We ran rev-vdW-DF2 on the reaction Mo(C6H6)2* → Mo(C6H6)* + C6H6* on Mo(110) precovered with 4.6 NH per nm² (1.75 nm² cell) (remark: this method missed its lab check on clean surfaces' barriers; the clean surface's value is doubtful; the saddle is mainly another motion than the bond's breaking; it binds differently on the clean surface) and found that its ΔEa,app (covered − clean), with gas-phase reference states is 1.68 eV.

We ran optB88-vdW//rev-vdW-DF2 on the reaction Ru(dmbd)(CO)3* → Ru(CH3C(CH)C(CH2)CH3)(CO)3* + H* on Ru(0001) precovered with 10.1 H per nm² (1.59 nm² cell, dmbd: 2,3-dimethylbutadiene) (remark: the same calculation in rev-vdW-DF2 missed its lab check on clean surfaces' barriers; the search may have missed a lower arrangement of the layer; it binds differently on the clean surface) and found that its ΔEa,app (covered − clean), with gas-phase reference states is 0.93 eV.

When the reaction AlH3(N(CH3)3)* → AlH2(N(CH3)3)* + H* on Al-terminated θ-CuAl2(001) precovered with 2.2 acac per nm² (1.83 nm² cell, acac: acetylacetonate) is calculated with r²SCAN+rVV10//rev-vdW-DF2 (remark: the same calculation in rev-vdW-DF2 missed its lab check on clean surfaces' barriers; the layer has a lower arrangement that the search missed; the barrier may be too high, as the path starts above the reactants' lowest state; the layer rearranges into a higher form than its reference, and a lower one may exist; the clean surface's cell may differ in width), the ΔEa,app (covered − clean), with gas-phase reference states is 0.97 eV.

When the reaction AlH3(N(CH3)3)* → AlH3* + N(CH3)3* on Al/Ni-terminated NiAl(110) precovered with 1.8 (Cp) per nm² (1.64 nm² cell) is calculated with RPBE//rev-vdW-DF2 (remark: only an estimate, as no saddle converged; the clean surface's cell may differ in width; the clean surface's value is doubtful), the ΔEa,app (covered − clean), with gas-phase reference states is -0.02 eV.

When C₂H₂* dissociation to 2 CH* on Rh(111) pre-covered with 4.0 I atoms/nm² (lateral cell area: 1.01 nm²) is calculated with optB88-vdW//rev-vdW-DF2 (remark: the same calculation in rev-vdW-DF2 missed its lab check on clean surfaces' barriers; only an estimate, as no saddle converged; the clean surface's value is doubtful), the ΔEa,app (covered − clean), with gas-phase reference states is 0.42 eV.

When the splitting of surface-bound Si₂H₆ into adsorbed SiH₃SiH₂ and one hydrogen adatom on the silicon-terminated (112) face of tetragonal MoSi₂ precovered with 19.4 molybdenum atoms per square nanometer (lateral cell area: 1.24 nm²) is calculated with RPBE//rev-vdW-DF2 (remark: the surface itself rearranges; the layer rearranges into a lower form than its reference; only an estimate, as no saddle converged; it binds differently on the clean surface), the ΔEa,app (covered − clean), with gas-phase reference states is -3.32 eV.

When the reaction Ir(EtCp)(cod)* → Ir(cyclo[C(CHCH3)CHCHCHCH])(cod)* + H* on Ir(111) precovered with 0.6 (EtCp) per nm² (1.61 nm² cell, cod: 1,5-cyclooctadiene) is calculated with rev-vdW-DF2 (remark: this method missed its lab check on clean surfaces' barriers; it binds differently on the clean surface), the ΔEa,app (covered − clean), with gas-phase reference states is 0.30 eV.